Fr<sub>2</sub>AsP<sub>2</sub> in No. 69 | r²SCAN (remark: doubtful) | electron band mass: 0.48 m_e
MgCr<sub>2</sub>O<sub>5</sub> in No. 63 | PBEsol | mean atomic volume: 12 A^3/atom
SrSi<sub>4</sub>O<sub>9</sub> in No. 5 | PBEsol | mean atomic volume: 11 A^3/atom
ZrWIr<sub>6</sub> in No. 123 | LDA | heat of formation: -0.6 eV per atom
ordered Ca<sub>2</sub>Si<sub>0.5</sub>Ge<sub>0.5</sub>O<sub>4</sub> in No. 22 | PBEsol | ε<sub>s</sub>: 9
MgAg<sub>2</sub>GeSe<sub>4</sub> in No. 82 | PET-MAD-S 1.6 (machine-learned potential) | lowest ω<sub>opt</sub>(Γ) (< 0 if imaginary): 22.69 cm^-1
D022 niobium trialuminide | LAK | density of electronic states g(E) within roughly 0.2 eV on either side of the Fermi level: 0.143 states/eV per atom
copper(III) fluoride in No. 167, (10-10) biaxial strain, ε = +1.2% | PBEsol+DMFT | largest persistent d-electron local moment in the paramagnet: 1.784 Bohr magnetons | maximum instantaneous local moment of a d shell: 1.835 Bohr magnetons
VO2 in P63mc | r2SCAN+D3(BJ) (remark: without LO-TO splitting) | ω<sub>max</sub>(Γ): 653 cm^-1; vs expt.: VO2 (low-temperature phase, P21/c): highest zone-centre phonon = 710 cm⁻¹ (infrared-active, E perpendicular to a_m, infrared spectroscopy)
AgBa2N in R3m, #160 | PBEsol | mean atomic volume: 28 A^3/atom
Hf<sub>5</sub>Hg in No. 123 | TM | density of electronic states g(E) within roughly 0.2 eV on either side of the Fermi level: 1.123 states/eV per atom
MgAg<sub>2</sub>SiS<sub>4</sub> in No. 82 | PBEsol | electron band mass: 0.22 m_e
RuRhInSn in No. 216 | optB88-vdW | bulk modulus: 145 GPa
CuGaSn in No. 216 | SevenNet-l3i5 (machine-learned potential) | mean atomic volume: 20 A^3/atom
Mn<sub>6</sub>GaSn<sub>2</sub>Si<sub>3</sub> in No. 65 | PBEsol | density of electronic states g(E) within roughly 0.4 eV on either side of the Fermi level: 0.897 states/eV per atom | near-E<sub>F</sub> spin polarization: -46.59 % | largest single-site spin moment (m<sub>max</sub>): 1.631 Bohr magnetons
Hf<sub>4</sub>InB<sub>2</sub>P in No. 187 | r2SCAN+D3(BJ)+SOC | mean atomic volume: 17 A^3/atom
CoPt<sub>8</sub> in No. 139 | EAM (force field) | bulk modulus: 288 GPa
P<sub>2</sub>Te<sub>2</sub>S in No. 166 | MACE-MPA-0 (machine-learned potential) (remark: doubtful: it includes the strain energy of another functional's geometry) | heat of formation: 0.2 eV per atom
LaIrSiC in No. 129 | MACE-MPA-0 (machine-learned potential) (remark: without LO-TO splitting) | ω<sub>max</sub>(Γ): 633 cm^-1
FeCo<sub>2</sub>Ni<sub>5</sub> in No. 10 | mBEEF (remark: doubtful: it includes the strain energy of another functional's geometry) | mixing enthalpy with respect to P2/m Co<sub>3</sub>Ni<sub>5</sub> and P2/m Fe<sub>3</sub>Ni<sub>5</sub>: -7.347 meV per atom
InAlSn2 in P4/mmm | PET-OMAD-S (machine-learned potential) (remark: doubtful: it relaxed to a cell whose proportions differ from the given one's by over 8%) | G<sub>Hill</sub>: 6.97 GPa | Young's modulus (Voigt–Reuss–Hill average): 20.01 GPa | C11: 63.54 GPa | C12: 43.72 GPa | C13: 49.07 GPa | C33: 54.04 GPa
Ca2SSe in R-3m, +0.75% biaxial strain in the (0001) plane | r²SCAN (remark: without LO-TO splitting) | ω<sub>max</sub>(Γ): 264 cm^-1
BaZn<sub>2</sub>SiGe in No. 44, constrained to the BaZn<sub>2</sub>AlGe lattice | r²SCAN | density of electronic states g(E) within roughly 0.2 eV on either side of the Fermi level: 0.219 states/eV per atom | unscreened plasma energy averaged over polarisation directions: 2.706 eV | product of resistivity and electron mean free path, averaged over directions: 46.47 10⁻¹⁶ Ω m²
Mg<sub>4</sub>Sc<sub>4</sub>ZnAg in No. 65 | PBEsol (remark: doubtful: it relaxed to a cell whose proportions differ from the given one's by over 8%) | heat of formation: -0.1 eV per atom